Simulation summary

Compound  Symmetry  Method  Remark  Result  experimental value
triclinic CoSnWO₆  P1̄  r2SCAN+U+rVV10  -  largest atomic magnetic moment 2.61 μ_B; J_s 0.00 T; energy advantage of parallel spin alignment over the best alternative arrangement -3.8 meV per magnetic atom  -
monoclinic MnCrF₇  P2₁/c  r2SCAN+U+rVV10  the magnetic order is undecided  largest atomic magnetic moment 2.39 μ_B; J_s 0.00 T; energy advantage of parallel spin alignment over the best alternative arrangement -3 meV per magnetic atom  -
orthorhombic Ni₃Mo₇O₂₀  Cmmm  r2SCAN+U  -  largest atomic magnetic moment 1.67 μ_B; J_s 0.07 T  -
monoclinic AlMo₃N₅  C2/m  r2SCAN  -  largest atomic magnetic moment 0.72 μ_B; J_s 0.00 T; abs(P(E_F)) 0.00 %; energy advantage of parallel spin alignment over the best alternative arrangement -50.8 meV per magnetic atom  -
trigonal Li₈LuScTi₄Te₁₃  P3m1  r2SCAN  the magnetic order is undecided  largest atomic magnetic moment 1.15 μ_B; J_s 0.07 T; abs(P(E_F)) 99 %; energy advantage of parallel spin alignment over the best alternative arrangement 0.0 meV per magnetic atom  -
CuCo2O4  I41/amd  r2SCAN  -  largest atomic magnetic moment 0.52 μ_B; J_s 0.00 T  -
triclinic Cu₃ZrO₅  P1̄  r2SCAN  -  largest atomic magnetic moment 0.60 μ_B; J_s 0.00 T; energy advantage of parallel spin alignment over the best alternative arrangement -47 meV per magnetic atom  -
hexagonal La₃MnBi₅  P6₃/mcm  r2SCAN  -  largest atomic magnetic moment 4.19 μ_B; J_s 0.16 T; abs(P(E_F)) 29 %; energy advantage of parallel spin alignment over the best alternative arrangement 63 meV per magnetic atom  -
triclinic Cu₂IrO₅  P1̄  r2SCAN  -  largest atomic magnetic moment 0.58 μ_B; J_s 0.00 T; abs(P(E_F)) 0.00 %  -
orthorhombic SrCo₂NbN₃  Cmcm  r2SCAN  the magnetic order is undecided  largest atomic magnetic moment 1.86 μ_B; J_s 0.00 T; abs(P(E_F)) 0.00 %; energy advantage of parallel spin alignment over the best alternative arrangement 0.0 meV per magnetic atom  -
monoclinic Li₂FeF₄  P2₁/c  r2SCAN+U  -  largest atomic magnetic moment 3.46 μ_B; J_s 0.00 T; energy advantage of parallel spin alignment over the best alternative arrangement -9 meV per magnetic atom  -
Cr6Ru  R-3m  r2SCAN  -  largest atomic magnetic moment 2.58 μ_B; J_s 0.00 T; abs(P(E_F)) 0.00 %; energy advantage of parallel spin alignment over the best alternative arrangement -253 meV per magnetic atom  -
trigonal Sc₃AlCrN₅  P3m1  r2SCAN  -  largest atomic magnetic moment 2.38 μ_B; J_s 0.00 T; abs(P(E_F)) 0.00 %; energy advantage of parallel spin alignment over the best alternative arrangement -73 meV per magnetic atom  -
CuSc3O6  P-31m  r2SCAN  -  largest atomic magnetic moment 0.95 μ_B; J_s 0.00 T; energy advantage of parallel spin alignment over the best alternative arrangement -3 meV per magnetic atom  -
monoclinic NiW₂O₇  Cc  r2SCAN+U+rVV10  -  largest atomic magnetic moment 1.67 μ_B; J_s 0.00 T; energy advantage of parallel spin alignment over the best alternative arrangement -0.6 meV per magnetic atom  -
trigonal manganese ditelluride  P3̄m1  r2SCAN  -  largest atomic magnetic moment 3.69 μ_B; J_s 0.44 T; abs(P(E_F)) 69 %; energy advantage of parallel spin alignment over the best alternative arrangement 56.2 meV per magnetic atom  MnTe2 (pyrite, Pa-3): ordered moment = 5 μB (for Mn)
monoclinic Cu₂ZnNiO₅  Cm  r2SCAN+U  the magnetic order is undecided  largest atomic magnetic moment 1.65 μ_B; J_s 0.07 T; abs(P(E_F)) 8 %; energy advantage of parallel spin alignment over the best alternative arrangement -63 meV per magnetic atom  -
BeMn3O4  P-43m  r2SCAN+U  -  largest atomic magnetic moment 3.98 μ_B; J_s 0.00 T; energy advantage of parallel spin alignment over the best alternative arrangement -199 meV per magnetic atom  -
triclinic Nb₂VO₅  P1̄  r2SCAN+U  -  largest atomic magnetic moment 2.08 μ_B; J_s 0.00 T; energy advantage of parallel spin alignment over the best alternative arrangement -32 meV per magnetic atom  -
orthorhombic vanadium antimonide  Cmcm  r2SCAN+rVV10  -  largest atomic magnetic moment 2.17 μ_B; J_s 0.00 T; abs(P(E_F)) 0.00 %; energy advantage of parallel spin alignment over the best alternative arrangement -194.2 meV per magnetic atom  -
Mn2Sc2Se5  P-1  r2SCAN+rVV10  -  largest atomic magnetic moment 4.37 μ_B; J_s 0.00 T; energy advantage of parallel spin alignment over the best alternative arrangement -15 meV per magnetic atom  -
orthorhombic W₄MnB₄  Immm  r2SCAN  -  largest atomic magnetic moment 2.72 μ_B; J_s 0.00 T; abs(P(E_F)) 0.00 %; energy advantage of parallel spin alignment over the best alternative arrangement -54 meV per magnetic atom  -
monoclinic Ti₂VO₆  Cc  r2SCAN+U  -  largest atomic magnetic moment 0.79 μ_B; J_s 0.13 T  -
CuZnV2O6  P1  r2SCAN+U  the magnetic order is undecided  largest atomic magnetic moment 0.75 μ_B; J_s 0.00 T  -